Relaxed structures from a DFT study of a Si dangling bond (backed by three Si) near the interface of HfO2 on Si(001)

They can include metastable forms and reference structures, such as a clean host or a free molecule. Learned potentials proposed many of the starting structures, and made any amorphous part.

A reaction's end (H7Hf39NO90Si104), relaxed in r2SCAN:
241
Lattice="10.8885 0 0 0 10.8885 0 -0.3885 -0.5417 31.6355" pbc="T T T"
O 1.326 9.362 0.152
O 1.19 4.16 0.262
Si 7.639 8.386 0.384
Si 0.154 10.489 0.398
Si 5.357 10.711 0.421
Si 2.399 3.081 0.539
Si 10.864 5.198 0.641
Si 7.439 3.188 0.724
Si 5.822 4.982 0.718
Si 2.387 8.228 0.678
Si 1.227 1.325 1.67
Si 9.32 9.489 1.689
Si 6.529 1.346 1.828
Si 9.298 4.036 1.913
Si 3.967 4.119 1.919
Si 6.688 6.804 1.889
Si 3.922 9.509 1.87
Si 1.131 6.758 1.957
Si 8.007 -0.005 3.1
Si 10.719 2.616 3.135
Si 2.545 0.029 3.163
Si 5.276 8.137 3.219
Si 10.622 8.165 3.191
Si 5.212 2.67 3.269
Si 2.579 5.457 3.261
Si 8.046 5.482 3.283
Si 9.346 1.32 4.53
Si 1.182 4.032 4.519
Si 1.149 9.54 4.505
Si 6.658 9.533 4.516
Si 3.866 1.332 4.614
Si 6.62 4.078 4.559
Si 3.902 6.822 4.612
Si 9.374 6.82 4.642
Si 5.282 -0.023 5.905
Si 10.692 -0.019 5.909
Si 2.518 2.713 5.939
Si 7.996 2.707 5.892
Si 5.262 5.433 5.937
Si 10.75 5.418 5.915
Si 2.509 8.19 5.904
Si 7.98 8.186 5.932
Si 1.153 1.351 7.274
Si 6.63 1.353 7.273
Si 3.892 4.076 7.297
Si 9.357 4.073 7.251
Si 1.192 6.799 7.289
Si 6.623 6.815 7.274
Si 3.897 9.523 7.257
Si 9.342 9.525 7.3
Si 2.541 0.001 8.606
Si 5.267 2.711 8.643
Si 10.701 2.726 8.628
Si 8.003 5.45 8.598
Si 5.24 8.158 8.622
Si 10.701 8.154 8.648
Si 7.98 -0.001 8.655
Si 2.547 5.447 8.663
Si 3.874 1.351 9.992
Si 9.349 1.38 9.995
Si 1.167 4.077 10.008
Si 6.648 4.109 9.963
Si 3.921 6.801 10.018
Si 9.339 6.783 10.005
Si 1.201 9.53 9.975
Si 6.582 9.52 9.992
Si 10.745 0.029 11.32
Si 8.008 2.777 11.333
Si 7.92 8.121 11.329
Si 2.553 8.176 11.348
Si 5.218 -0.006 11.36
Si 2.53 2.717 11.368
Si 5.289 5.425 11.36
Si 10.71 5.436 11.382
Si 9.325 9.531 12.547
Si 6.571 1.454 12.617
Si 3.924 4.059 12.713
Si 1.228 6.795 12.703
Si 1.179 1.379 12.767
Si 9.358 4.089 12.778
Si 6.602 6.764 12.781
Si 3.873 9.517 12.764
Si 7.98 0.078 13.803
Si 10.656 8.181 13.899
Si 2.531 0.019 14.14
Si 5.257 2.72 14.126
Si 2.633 5.441 14.084
Si 5.203 8.117 14.127
Si -0.131 2.772 14.171
Si 7.978 5.406 14.168
Si 6.672 9.624 15.143
Si 9.229 1.362 15.301
Si 1.086 9.479 15.327
Si 9.447 6.801 15.362
Si 1.312 4.135 15.533
Si 3.946 1.314 15.552
Si 6.593 4.062 15.58
Si 3.895 6.766 15.621
Si 8.116 8.373 16.409
Si 10.333 -0.251 16.53
Si 1.934 7.703 16.58
Si 5.55 0.009 16.747
Si 0.291 5.917 16.695
Si 7.666 2.333 16.779
Si 2.921 2.971 16.894
Si 5.145 5.231 17.079
O 9.192 9.51 17.181
O 6.619 1.148 17.316
O 7.009 7.671 17.333
O 4.076 4.004 17.533
H 2.174 8.403 17.868
O 10.638 0.422 18.009
H 8.36 2.874 17.975
O 5.032 9.911 17.974
O -0.208 5.408 18.156
O 2.387 2.334 18.313
O 5.707 5.79 18.524
N 2.329 6.082 18.612
H 3.249 6.497 18.639
H 2.276 5.157 19.021
H 1.655 6.698 19.047
Hf 6.017 8.017 19.044
Hf 9.283 10.213 19.291
O 7.762 8.979 19.427
Hf 1.028 1.384 19.475
O 3.977 7.934 19.616
O 1.693 10.28 19.557
Hf 3.699 9.987 19.71
O 10.601 2.822 19.809
O 8.123 0.873 19.876
O 8.558 6.139 19.871
O 4.387 1.031 19.956
O 6.013 3.008 20.043
Hf 10.085 4.835 19.961
Hf 3.997 3.078 20.268
O 10.154 8.715 20.292
Hf 6.825 4.947 20.453
O 2.477 4.366 20.576
O 5.526 9.715 20.634
O 8.507 3.756 20.669
O 10.506 0.354 20.785
Hf 6.304 0.827 20.791
O 6.526 7.134 20.766
O 2.109 1.858 21.119
O 4.804 5.04 21.056
Hf 3.367 6.605 21.183
Hf 8.406 7.839 21.178
Hf 9.229 1.985 21.386
O 0.363 5.273 21.51
Hf 0.885 9.568 21.484
O 1.543 7.627 21.582
O 2.981 10.034 21.649
O 7.629 9.912 21.904
O 7.333 1.911 22.193
O 4.118 2.812 22.289
Hf 1.645 3.766 22.325
O 9.151 6.324 22.422
O 4.429 7.663 22.354
O 6.902 4.933 22.496
O -0.22 2.804 22.582
O 5.271 0.423 22.67
Hf 3.22 0.828 22.769
O 10.189 8.713 22.834
Hf 5.724 9.106 22.77
O 3.054 5.41 22.945
Hf 0.172 6.745 22.994
O 7.444 7.958 23.248
O 1.087 -0.282 23.282
Hf 5.037 4.495 23.25
O 9.251 0.746 23.399
O 2.056 2.225 23.707
Hf 8.643 9.741 23.729
Hf 7.85 5.999 24.021
Hf 0.224 1.445 24.11
Hf 6.794 1.47 24.1
O 0.871 5.023 24.056
O 1.651 7.708 24.349
O 6.054 3.25 24.433
O 3.312 -0.287 24.514
O 5.739 5.984 24.519
O 6.705 10.337 24.463
O 9.951 6.647 24.841
O 4.99 8.581 24.765
Hf 2.633 5.974 24.958
O 3.687 4.216 25.102
O 8.562 4.415 25.211
Hf 1.673 9.549 25.286
O 0.264 2.843 25.55
O 5.123 1.33 25.577
O 8.904 9.607 25.713
O 0.74 0.377 25.814
O 8.017 1.499 25.762
Hf 10.527 4.788 25.772
O 7.666 7.039 25.842
Hf 4.799 10.264 25.91
Hf 5.689 7.243 26.106
Hf 4.385 2.972 26.436
O 1.423 5.642 26.548
O 3.671 6.821 26.491
Hf 9.427 7.758 26.579
Hf 7.797 3.281 26.832
O 0.375 8.675 26.751
O 3.073 9.47 26.805
O 5.938 4.184 26.904
O 6.25 9.192 27.06
Hf 8.023 -0.145 27.309
Hf 0.485 1.815 27.375
O 2.513 2.687 27.358
O 9.774 3.367 27.356
O 9.902 5.975 27.509
O 4.505 0.326 27.94
O 9.829 0.485 27.873
O 7.093 1.691 28
Hf 2.338 6.667 28.123
O 6.134 6.728 28.119
O 8.911 8.886 28.22
O 1.444 0.213 28.562
O 7.833 4.314 28.738
O 3.679 5.287 28.682
Hf -0.058 9.712 28.705
O 4.741 2.947 28.776
Hf 3.138 9.928 28.825
Hf 5.866 4.886 28.885
Hf 10.086 4.614 29.021
O 1.656 8.46 29.019
O 0.531 2.972 29.098
O 6.952 -0.443 29.196
Hf 2.506 3.624 29.166
O 1.201 5.367 29.182
O 4.396 8.439 29.247
Hf 6.379 8.478 29.185
Hf 5.65 1.163 29.282
O 7.5 7.358 30.496
O 10.202 10.25 30.516
O 4.424 -0.037 30.637
O 2.779 2.43 30.745
O 5.362 4.876 30.797
H 7.255 2.311 30.876
O 9.765 5.127 30.907
H 2.652 7.005 31.161
O 6.089 9.022 31.574

A reaction's end (H7Hf39NO90Si104), relaxed in r2SCAN:
241
Lattice="10.8885 0 0 0 10.8885 0 -0.3885 -0.5417 31.6355" pbc="T T T"
O 1.327 9.35 0.154
O 1.194 4.15 0.269
Si 7.641 8.379 0.379
Si 0.159 10.481 0.399
Si 5.36 10.707 0.42
Si 2.404 3.07 0.541
Si 10.869 5.189 0.645
Si 7.447 3.178 0.725
Si 5.83 4.973 0.718
Si 2.392 8.219 0.676
Si 1.234 1.313 1.672
Si 9.325 9.477 1.687
Si 6.536 1.336 1.83
Si 9.304 4.024 1.916
Si 3.975 4.106 1.919
Si 6.697 6.794 1.889
Si 3.927 9.499 1.868
Si 1.14 6.748 1.958
Si 8.013 -0.018 3.098
Si 10.726 2.603 3.136
Si 2.552 0.016 3.164
Si 5.282 8.125 3.216
Si 10.628 8.152 3.189
Si 5.219 2.658 3.27
Si 2.587 5.444 3.261
Si 8.053 5.471 3.284
Si 9.354 1.304 4.529
Si 1.191 4.018 4.517
Si 1.156 9.525 4.505
Si 6.665 9.518 4.513
Si 3.875 1.317 4.614
Si 6.628 4.064 4.559
Si 3.912 6.808 4.61
Si 9.383 6.806 4.642
Si 5.291 -0.04 5.904
Si 10.699 -0.035 5.908
Si 2.525 2.697 5.938
Si 8.005 2.691 5.891
Si 5.269 5.418 5.936
Si 10.759 5.401 5.914
Si 2.517 8.173 5.903
Si 7.987 8.171 5.929
Si 9.367 4.054 7.25
Si 1.162 1.333 7.272
Si 6.64 1.334 7.271
Si 3.901 4.058 7.296
Si 1.204 6.779 7.288
Si 6.632 6.798 7.272
Si 3.906 9.506 7.256
Si 9.349 9.509 7.298
Si 2.551 -0.016 8.603
Si 5.277 2.692 8.639
Si 10.709 2.703 8.627
Si 8.014 5.432 8.595
Si 5.248 8.138 8.621
Si 10.71 8.135 8.639
Si 7.988 -0.02 8.657
Si 2.557 5.426 8.666
Si 3.887 1.331 9.991
Si 9.358 1.358 9.998
Si 1.177 4.051 10.006
Si 6.659 4.087 9.956
Si 3.934 6.78 10.021
Si 9.354 6.764 9.999
Si 1.209 9.508 9.965
Si 6.59 9.497 9.992
Si -0.132 -0.001 11.316
Si 8.014 2.759 11.332
Si 7.934 8.096 11.323
Si 2.557 8.158 11.341
Si 5.226 -0.029 11.361
Si 2.544 2.695 11.369
Si 5.308 5.401 11.36
Si 10.72 5.413 11.376
Si 9.331 9.505 12.547
Si 6.578 1.435 12.615
Si 3.939 4.042 12.712
Si 1.24 6.769 12.695
Si 1.192 1.345 12.759
Si 9.361 4.078 12.774
Si 6.629 6.737 12.78
Si 3.872 9.495 12.762
Si 7.992 0.059 13.799
Si 10.647 8.127 13.893
Si -0.121 2.748 14.137
Si 5.26 2.692 14.126
Si 2.655 5.431 14.082
Si 5.218 8.091 14.101
Si 2.535 -0.008 14.155
Si 7.998 5.386 14.195
Si 6.667 9.6 15.114
Si 9.252 1.354 15.281
Si 1.071 9.427 15.309
Si 9.476 6.774 15.413
Si 1.33 4.089 15.489
Si 3.956 1.293 15.568
Si 6.596 4.024 15.585
Si 3.963 6.734 15.623
Si 8.095 8.369 16.404
Si 10.31 -0.265 16.532
Si 2.012 7.677 16.547
Si 5.558 -0.03 16.744
Si 0.38 5.854 16.7
Si 7.68 2.299 16.77
Si 2.915 2.964 16.888
Si 5.166 5.196 17.101
O 9.084 9.592 17.15
O 6.637 1.109 17.298
O 6.987 7.657 17.317
O 4.033 4.028 17.549
H 10.389 7.803 17.838
O 10.647 0.372 18.019
H 8.373 2.841 17.965
O 5.05 9.874 17.97
N 2.138 8.54 18.091
O 0.075 5.349 18.212
H 1.331 9.149 18.168
O 2.344 2.339 18.287
O 5.777 5.73 18.526
H 10.34 7.736 18.576
H 2.041 7.883 18.859
Hf 6.014 7.988 19.046
Hf 9.226 10.258 19.32
O 7.757 8.962 19.416
Hf 0.995 1.436 19.487
O 4 7.787 19.651
Hf 3.646 9.919 19.656
O 1.648 10.404 19.708
O 10.547 2.843 19.791
O 8.621 6.165 19.839
O 8.062 0.898 19.865
O 4.301 1.017 19.924
O 5.968 2.99 20.019
Hf 10.132 4.861 19.959
Hf 3.947 3.141 20.231
Hf 6.838 4.949 20.442
O 10.122 8.787 20.368
O 2.499 4.551 20.509
O 5.483 9.694 20.592
O 8.505 3.789 20.654
O 10.447 0.408 20.801
Hf 6.221 0.865 20.76
O 6.551 7.105 20.757
O 2.091 1.996 21.089
O 4.837 5.031 21.075
Hf 3.372 6.579 21.192
Hf 8.392 7.858 21.197
Hf 9.191 2.017 21.393
O 0.351 5.283 21.545
Hf 0.869 9.601 21.529
O 1.534 7.649 21.574
O 2.998 10.021 21.655
O 7.62 9.894 21.891
O 7.29 1.928 22.169
O 4.095 2.841 22.258
Hf 1.658 3.811 22.3
O 9.154 6.364 22.431
O 4.457 7.622 22.386
O 6.921 4.945 22.501
O 5.251 0.439 22.644
O -0.237 2.834 22.572
Hf 3.207 0.845 22.745
Hf 5.692 9.11 22.758
O 10.206 8.751 22.912
O 3.056 5.396 22.964
Hf 0.176 6.773 23.014
Hf 5.052 4.502 23.246
O 1.098 -0.215 23.27
O 7.424 7.97 23.26
O 9.209 0.782 23.418
O 2.045 2.261 23.683
Hf 8.62 9.76 23.736
Hf 7.848 6.014 24.025
Hf 0.213 1.495 24.102
Hf 6.802 1.483 24.089
O 0.873 5.047 24.069
O 6.069 3.261 24.42
O 1.665 7.728 24.356
O 3.309 -0.25 24.506
O 5.74 5.988 24.529
O 6.676 10.355 24.452
O 4.975 8.595 24.767
O 9.952 6.662 24.854
Hf 2.64 5.98 24.968
O 3.693 4.223 25.123
O 8.565 4.429 25.219
Hf 1.67 9.576 25.288
O 5.13 1.351 25.577
O 0.27 2.869 25.555
O 8.873 9.621 25.721
O 0.728 0.401 25.803
O 8.007 1.508 25.774
Hf 10.528 4.811 25.781
O 7.663 7.05 25.851
Hf 4.802 10.285 25.898
Hf 5.685 7.26 26.104
Hf 4.38 2.976 26.453
O 3.674 6.833 26.503
O 1.427 5.657 26.56
Hf 9.419 7.775 26.582
O 0.363 8.708 26.745
Hf 7.797 3.29 26.833
O 3.069 9.492 26.796
O 5.939 4.184 26.91
O 6.243 9.207 27.061
Hf 8.019 -0.13 27.321
Hf 0.482 1.828 27.375
O 2.506 2.694 27.369
O 9.774 3.38 27.36
O 9.904 5.995 27.518
O 4.503 0.343 27.938
O 9.828 0.498 27.879
O 7.097 1.706 28.019
Hf 2.344 6.673 28.134
O 6.129 6.737 28.117
O 8.908 8.899 28.229
O 1.443 0.224 28.559
O 7.836 4.329 28.742
O 3.68 5.292 28.694
Hf -0.06 9.723 28.702
O 4.738 2.956 28.783
Hf 3.136 9.939 28.815
Hf 5.869 4.895 28.885
Hf 10.082 4.626 29.024
O 1.655 8.471 29.013
O 0.526 2.981 29.105
O 6.945 -0.437 29.203
Hf 2.5 3.631 29.175
O 1.202 5.375 29.193
O 4.391 8.448 29.245
Hf 6.375 8.484 29.182
Hf 5.647 1.172 29.287
O 7.497 7.355 30.49
O 10.207 10.252 30.521
O 4.426 -0.034 30.643
O 2.78 2.423 30.746
O 5.369 4.873 30.801
H 7.268 2.302 30.879
O 9.766 5.124 30.918
H 2.657 6.998 31.158
O 6.09 9.016 31.576

A reaction's end (H7Hf39NO90Si104), relaxed in HSE06:
241
Lattice="10.8885 0 0 0 10.8885 0 -0.3885 -0.5417 31.6355" pbc="T T T"
O 1.336 9.336 0.183
O 1.196 4.125 0.297
Si 7.637 8.374 0.387
Si 0.171 10.468 0.413
Si 5.365 10.702 0.443
Si 2.414 3.058 0.55
Si 5.837 4.955 0.739
Si -0.009 5.171 0.665
Si 2.396 8.207 0.709
Si 7.451 3.165 0.764
Si 1.247 1.298 1.688
Si 9.332 9.461 1.696
Si 6.544 1.317 1.859
Si 9.314 4.01 1.936
Si 3.984 4.084 1.937
Si 6.704 6.781 1.9
Si 3.936 9.487 1.892
Si 1.148 6.727 1.982
Si 8.023 -0.042 3.116
Si 2.559 -0.001 3.185
Si 10.736 2.582 3.15
Si 5.291 8.104 3.233
Si 10.63 8.132 3.204
Si 5.223 2.636 3.291
Si 2.597 5.42 3.279
Si 8.059 5.455 3.298
Si 9.366 1.279 4.542
Si 1.202 3.991 4.532
Si 1.164 9.499 4.518
Si 6.677 9.491 4.529
Si 3.884 1.293 4.635
Si 6.638 4.041 4.571
Si 3.924 6.781 4.625
Si 9.392 6.782 4.658
Si 5.302 -0.069 5.917
Si 10.708 -0.064 5.922
Si 8.014 2.663 5.899
Si 5.279 5.389 5.95
Si 10.769 5.373 5.924
Si 2.526 8.143 5.913
Si 7.996 8.143 5.946
Si 2.534 2.671 5.955
Si 1.172 1.302 7.285
Si 6.654 1.302 7.28
Si 3.913 4.027 7.31
Si 9.378 4.022 7.258
Si 1.217 6.744 7.298
Si 6.643 6.766 7.285
Si 3.919 9.471 7.265
Si 9.363 9.476 7.312
Si 2.561 -0.054 8.608
Si 5.288 2.654 8.647
Si 10.719 2.671 8.637
Si 8.023 5.396 8.601
Si 5.26 8.104 8.633
Si 10.725 8.096 8.648
Si 8 -0.054 8.667
Si 2.569 5.391 8.679
Si 3.9 1.287 9.992
Si 9.375 1.319 10.005
Si 1.189 4.012 10.02
Si 6.671 4.048 9.962
Si 3.948 6.743 10.03
Si 9.368 6.721 10.002
Si 1.227 9.465 9.972
Si 6.607 9.46 10.003
Si -0.117 -0.047 11.317
Si 8.027 2.716 11.333
Si 7.955 8.053 11.326
Si 5.232 -0.073 11.367
Si 2.556 2.641 11.371
Si 5.32 5.36 11.364
Si 10.73 5.376 11.386
Si 2.575 8.118 11.353
Si 6.586 1.394 12.61
Si 9.355 9.459 12.553
Si 3.942 3.997 12.703
Si 1.249 6.735 12.702
Si 1.217 1.276 12.764
Si 9.377 4.024 12.777
Si 6.649 6.696 12.777
Si 3.9 9.441 12.781
Si 7.99 0.003 13.783
Si 10.682 8.108 13.919
Si -0.11 2.671 14.127
Si 5.274 2.659 14.115
Si 2.655 5.382 14.066
Si 5.233 8.018 14.116
Si 2.553 -0.075 14.18
Si 8.012 5.341 14.186
Si 6.698 9.534 15.123
Si 9.248 1.286 15.265
Si 9.518 6.711 15.393
Si 1.095 9.379 15.381
Si 1.343 4.013 15.461
Si 3.989 1.247 15.555
Si 6.592 4.003 15.577
Si 3.893 6.703 15.6
Si 8.144 8.295 16.4
Si 10.314 10.572 16.54
Si 5.602 -0.056 16.735
Si 7.699 2.279 16.728
Si 0.429 5.786 16.659
Si 2 7.722 16.762
Si 2.933 2.918 16.859
Si 5.125 5.188 17.058
O 9.176 9.453 17.201
O 6.681 1.079 17.281
O 7.017 7.615 17.311
O 4.032 3.986 17.543
H 2.922 8.646 17.536
H 8.406 2.816 17.918
O 10.576 0.378 18.023
O 5.099 9.888 18
O 2.324 2.308 18.25
O -0.014 5.38 18.179
H -0.143 7.868 18.25
N 0.851 8.032 18.353
O 5.707 5.751 18.494
H 1.019 8.994 18.676
Hf 5.968 7.977 18.972
H 1.127 7.437 19.128
Hf 9.163 10.269 19.318
Hf 0.978 1.416 19.444
O 7.683 8.984 19.4
O 3.902 7.899 19.593
O 1.671 10.321 19.557
Hf 3.701 10.014 19.703
O 10.546 2.838 19.774
O 8.584 6.163 19.849
O 8.049 0.93 19.902
O 4.313 1.09 19.929
Hf 10.101 4.853 19.934
O 5.951 3.03 20.064
Hf 3.917 3.199 20.204
Hf 6.817 4.968 20.447
O 10.05 8.806 20.36
O 2.472 4.601 20.483
O 8.492 3.79 20.648
O 6.492 7.119 20.703
O 5.467 9.773 20.668
O 10.471 0.405 20.777
Hf 6.215 0.943 20.798
O 2.069 2.015 21.046
O 4.806 5.082 21.059
Hf 3.364 6.65 21.165
Hf 8.325 7.867 21.172
Hf 9.199 2.031 21.391
O 0.316 5.304 21.519
O 1.5 7.679 21.54
Hf 0.836 9.631 21.522
O 2.929 10.112 21.63
O 7.627 9.911 21.892
O 7.309 1.96 22.213
O 4.017 2.918 22.235
Hf 1.647 3.849 22.276
O 9.129 6.409 22.43
O 4.426 7.706 22.357
O 6.892 4.966 22.5
O -0.237 2.858 22.558
O 5.225 0.521 22.667
Hf 3.176 0.901 22.749
Hf 5.69 9.167 22.779
O 3.028 5.47 22.937
O 10.227 8.788 22.911
Hf 0.151 6.798 22.994
Hf 5.004 4.559 23.23
O 7.399 7.99 23.238
O 1.094 -0.178 23.267
O 9.24 0.787 23.405
O 2.025 2.306 23.672
Hf 8.62 9.784 23.724
Hf 7.834 6.035 24.028
Hf 0.204 1.529 24.099
Hf 6.767 1.516 24.122
O 0.858 5.084 24.055
O 1.642 7.77 24.336
O 5.93 3.26 24.418
O 6.678 10.384 24.421
O 3.307 -0.216 24.505
O 5.739 6.015 24.524
O 9.934 6.679 24.845
O 4.973 8.623 24.778
Hf 2.609 6.034 24.955
O 3.662 4.291 25.093
O 8.547 4.445 25.234
Hf 1.658 9.614 25.275
O 5.143 1.351 25.639
O 0.26 2.899 25.555
O 8.851 9.64 25.715
O 0.729 0.439 25.794
O 7.988 1.542 25.779
Hf 10.518 4.839 25.779
O 7.658 7.078 25.84
Hf 4.773 10.295 25.924
Hf 5.684 7.28 26.11
Hf 4.399 3.038 26.396
O 3.664 6.862 26.492
O 1.415 5.704 26.553
Hf 9.418 7.801 26.574
O 0.345 8.752 26.725
O 3.045 9.525 26.796
Hf 7.821 3.306 26.884
O 5.962 4.198 26.915
O 6.226 9.21 27.066
Hf 8.025 -0.118 27.333
O 2.532 2.719 27.348
Hf 0.5 1.853 27.37
O 9.799 3.417 27.372
O 9.903 6.021 27.519
O 9.836 0.524 27.874
O 4.51 0.318 27.972
O 7.124 1.71 28.05
Hf 2.364 6.688 28.133
O 6.125 6.744 28.122
O 8.918 8.929 28.218
O 1.446 0.242 28.558
O 3.7 5.295 28.68
Hf -0.059 9.747 28.697
O 4.753 2.956 28.776
O 7.842 4.34 28.757
Hf 3.126 9.95 28.829
Hf 5.87 4.897 28.902
Hf 10.122 4.654 29.033
O 1.644 8.48 28.994
O 0.557 3.002 29.094
O 6.943 -0.441 29.2
Hf 2.532 3.631 29.168
O 1.23 5.384 29.187
O 4.361 8.436 29.237
Hf 6.346 8.489 29.192
Hf 5.654 1.173 29.296
O 7.475 7.36 30.493
O 10.237 10.242 30.532
O 4.441 -0.038 30.663
O 2.783 2.432 30.751
O 5.372 4.839 30.816
H 7.271 2.285 30.919
O 9.799 5.113 30.93
H 2.658 6.993 31.187
O 6.086 9.01 31.59

A reaction's end (H7Hf39NO90Si104), relaxed in HSE06:
241
Lattice="10.8885 0 0 0 10.8885 0 -0.3885 -0.5417 31.6355" pbc="T T T"
O 1.335 9.358 0.186
O 1.187 4.145 0.306
Si 7.64 8.394 0.402
Si 0.165 10.485 0.411
Si 5.372 10.722 0.446
Si 2.401 3.074 0.565
Si 5.835 4.973 0.74
Si 10.867 5.19 0.662
Si 2.394 8.228 0.71
Si 7.447 3.185 0.77
Si 1.232 1.317 1.692
Si 9.329 9.485 1.704
Si 6.538 1.341 1.867
Si 9.306 4.034 1.942
Si 3.976 4.109 1.938
Si 6.694 6.802 1.904
Si 3.932 9.512 1.89
Si 1.137 6.75 1.977
Si 8.018 -0.015 3.12
Si 2.551 0.023 3.182
Si 10.726 2.607 3.154
Si 5.282 8.13 3.233
Si 10.625 8.156 3.205
Si 5.215 2.663 3.291
Si 2.587 5.447 3.276
Si 8.049 5.48 3.3
Si 9.355 1.309 4.546
Si 1.192 4.02 4.53
Si 1.155 9.527 4.516
Si 6.667 9.52 4.528
Si 3.872 1.322 4.632
Si 6.626 4.07 4.571
Si 3.91 6.812 4.623
Si 9.38 6.811 4.657
Si 5.29 -0.038 5.912
Si 10.699 -0.034 5.919
Si 8.001 2.695 5.899
Si 5.267 5.421 5.946
Si 10.756 5.403 5.921
Si 2.513 8.175 5.911
Si 7.985 8.174 5.943
Si 2.522 2.701 5.951
Si 1.159 1.335 7.28
Si 6.638 1.337 7.276
Si 3.899 4.061 7.304
Si 9.364 4.056 7.254
Si 1.2 6.78 7.293
Si 6.629 6.799 7.28
Si 3.904 9.507 7.259
Si 9.35 9.509 7.307
Si 2.548 -0.018 8.605
Si 5.274 2.691 8.642
Si 10.704 2.705 8.629
Si 8.009 5.43 8.598
Si 5.244 8.139 8.622
Si 10.708 8.132 8.646
Si 7.986 -0.019 8.657
Si 2.553 5.428 8.667
Si 3.884 1.33 9.989
Si 9.356 1.357 9.994
Si 1.173 4.051 10.004
Si 6.654 4.085 9.958
Si 3.929 6.782 10.018
Si 9.349 6.759 10.001
Si 1.21 9.504 9.966
Si 6.587 9.499 9.987
Si -0.135 -0.004 11.307
Si 8.011 2.753 11.326
Si 7.924 8.092 11.315
Si 2.559 8.156 11.343
Si 5.225 -0.029 11.355
Si 2.537 2.691 11.36
Si 5.297 5.401 11.352
Si 10.715 5.408 11.376
Si 9.324 9.503 12.529
Si 6.574 1.433 12.607
Si 1.191 1.336 12.748
Si 3.926 4.041 12.698
Si 1.233 6.769 12.689
Si 9.359 4.062 12.769
Si 6.616 6.735 12.769
Si 3.882 9.494 12.758
Si 7.982 0.047 13.783
Si 10.642 8.137 13.875
Si 2.546 -0.005 14.139
Si -0.129 2.721 14.132
Si 5.259 2.703 14.106
Si 2.637 5.421 14.071
Si 5.22 8.09 14.106
Si 7.982 5.376 14.166
Si 6.691 9.584 15.127
Si 9.241 1.321 15.274
Si 1.071 9.435 15.286
Si 9.457 6.765 15.366
Si 3.971 1.305 15.543
Si 1.308 4.077 15.476
Si 6.587 4.033 15.568
Si 3.933 6.733 15.603
Si 8.125 8.344 16.415
Si 1.94 7.637 16.494
Si 10.325 10.597 16.531
Si 0.326 5.85 16.65
Si 5.573 -0.032 16.731
Si 7.677 2.3 16.739
Si 2.909 2.98 16.874
Si 5.156 5.214 17.086
O 9.187 9.487 17.182
O 6.643 1.113 17.276
O 7.011 7.658 17.33
H 2.811 0.188 17.425
O 4.029 4.042 17.515
H 2.485 10.4 17.486
H 8.375 2.842 17.929
O 10.635 0.39 18.001
O 5.07 9.873 17.963
N 2.058 8.312 18.102
O 0.001 5.465 18.189
O 2.33 2.379 18.278
O 5.753 5.748 18.513
H 1.149 8.544 18.485
H 2.509 7.657 18.728
Hf 6.023 8.009 19.048
Hf 9.242 10.256 19.31
O 7.759 8.977 19.426
Hf 0.996 1.43 19.472
O 4.003 7.822 19.667
Hf 3.645 9.96 19.658
O 1.629 10.379 19.707
O 10.568 2.86 19.778
O 8.064 0.897 19.87
O 4.301 1.037 19.92
Hf 10.129 4.879 19.939
O 8.603 6.165 19.856
O 5.96 3.001 20.04
Hf 3.941 3.159 20.243
O 10.147 8.768 20.299
O 2.5 4.57 20.519
Hf 6.837 4.963 20.457
O 8.51 3.793 20.627
O 5.479 9.724 20.59
O 10.446 0.413 20.784
Hf 6.225 0.883 20.762
O 6.554 7.123 20.759
O 2.094 2.006 21.072
O 4.834 5.044 21.085
Hf 3.373 6.593 21.213
Hf 8.411 7.861 21.187
Hf 9.192 2.027 21.372
O 0.34 5.283 21.537
Hf 0.867 9.589 21.512
O 1.535 7.649 21.598
O 2.992 10.043 21.645
O 7.618 9.887 21.895
O 7.304 1.929 22.174
O 4.077 2.856 22.261
Hf 1.647 3.812 22.294
O 9.147 6.358 22.435
O 4.457 7.637 22.395
O 6.917 4.942 22.508
O 5.251 0.455 22.643
O -0.237 2.826 22.563
Hf 3.205 0.851 22.745
Hf 5.704 9.117 22.755
O 10.176 8.736 22.853
O 3.052 5.407 22.968
Hf 0.165 6.769 23.012
O 1.086 -0.236 23.274
Hf 5.045 4.509 23.252
O 7.427 7.97 23.263
O 9.212 0.774 23.422
O 2.033 2.255 23.669
Hf 8.615 9.756 23.731
Hf 7.846 6.016 24.03
Hf 0.207 1.486 24.094
Hf 6.798 1.485 24.091
O 0.869 5.048 24.067
O 6.041 3.251 24.419
O 1.646 7.727 24.365
O 6.678 10.357 24.437
O 3.312 -0.252 24.501
O 5.747 5.986 24.536
O 4.987 8.595 24.774
O 9.945 6.657 24.854
Hf 2.628 5.983 24.968
O 3.691 4.234 25.121
O 8.561 4.426 25.23
Hf 1.672 9.581 25.282
O 5.131 1.345 25.591
O 0.259 2.86 25.551
O 8.871 9.612 25.717
O 0.736 0.405 25.797
O 7.993 1.505 25.782
Hf 10.523 4.804 25.781
O 7.664 7.046 25.858
Hf 4.803 10.28 25.898
Hf 5.688 7.258 26.111
Hf 4.383 2.981 26.443
O 3.668 6.831 26.503
O 1.425 5.651 26.56
Hf 9.423 7.773 26.581
O 0.358 8.718 26.743
O 3.073 9.496 26.791
Hf 7.806 3.284 26.852
O 5.945 4.168 26.924
O 6.242 9.199 27.063
Hf 8.029 -0.134 27.325
Hf 0.492 1.825 27.37
O 2.515 2.691 27.369
O 9.786 3.384 27.364
O 9.912 5.992 27.52
O 4.516 0.326 27.949
O 9.84 0.492 27.877
O 7.121 1.699 28.04
Hf 2.343 6.655 28.131
O 6.122 6.73 28.13
O 8.919 8.901 28.225
O 1.449 0.216 28.558
O 7.839 4.325 28.745
O 3.684 5.278 28.697
Hf -0.053 9.722 28.702
O 4.742 2.942 28.79
Hf 3.14 9.931 28.804
Hf 5.866 4.882 28.897
Hf 10.093 4.623 29.029
O 1.664 8.459 28.999
O 0.535 2.977 29.098
O 6.955 -0.446 29.198
Hf 2.506 3.618 29.182
O 1.212 5.361 29.197
Hf 6.377 8.481 29.187
Hf 5.658 1.16 29.291
O 4.402 8.463 29.266
O 7.491 7.373 30.515
O 10.228 10.243 30.53
O 4.457 -0.013 30.67
O 2.767 2.433 30.768
O 5.382 4.847 30.816
H 7.273 2.304 30.928
O 9.781 5.111 30.925
H 2.658 7.009 31.192
O 6.098 9.033 31.613
